First-principles data

Compound  Symmetry  Theory  Formation energy [eV per atom]
Al2SSe2  Immm  PET-OMat-S (machine-learned potential)  -0.8